compound & space group & experimental value & theory & result \\
\hline
BaWO₄(001)/GaP(110) & - & - & r2SCAN+rVV10 with HSE06 band edges & valence offset (film less substrate) -3.90 eV; conduction offset (film less substrate) 0.104 eV \\
monoclinic Ca₂PbHfO₆ & P2₁/m & - & DFT (PBEsol) & bulk modulus 146 GPa \\
ErSb(100) deposited on hexagonal CdS(101̄0) & - & - & r2SCAN+rVV10 & shortest distance across 2.72 Å; interface dipole -0.747 eV \\
L12 Cu₃Al & - & Cu3Al (bcc, Im-3m): Young's modulus = 81.4 GPa (polycrystal, 873 K) & DFT (r2SCAN) & shear modulus 49 GPa; Young's modulus 132 GPa \\
Ni(111) on MgTiO3(10−14) (ilmenite structure) & - & - & r2SCAN+rVV10 & spacing 1.50 Å \\
La₂BiO₂(103) deposited on Rb₂O(111) & - & - & r2SCAN+rVV10 & shortest distance across 2.94 Å; interface dipole 1.98 eV \\
Fm-3m AgCl(100) on Pa-3 RuS2(100) & - & - & r2SCAN+rVV10 & work of separation 1.26 J/m²; shortest distance across 2.50 Å; interface dipole -0.672 eV \\
orthorhombic La₃Zn₂Al₃ & Cmcm & - & r2SCAN+rVV10 & work of adhesion to MgO(001) by r2SCAN+rVV10 0.57 J/m²; energy of the interface with MgO(001) by r2SCAN+rVV10 1.61 J/m²; wetting ratio with MgO(001) by r2SCAN+rVV10 0.31 \\